We ran PBE0-D3(BJ) on gaseous P(iBu)Cl2 and found that its coordination bond length P-C, central atom to ligand is 1.837 Å, its coordination bond length P-Cl, central atom to ligand is 2.061 Å, its intrinsic atomic orbital charge on the central P is 0.66 e and its q_Bader(P), central atom is 1.57 e. We ran ωB97X-D3(BJ) on gaseous P(vinyl) (name: vinylphosphorus) and found that its r(P-C) (center to ligand) is 1.625 Å. We ran PBE0-D3(BJ) on gaseous PPhCl2 and found that its coordination bond length P-C, central atom to ligand is 1.816 Å, its coordination bond length P-Cl, central atom to ligand is 2.064 Å, its intrinsic atomic orbital charge on the central P is 0.67 e and its q_Bader(P), central atom is 1.63 e.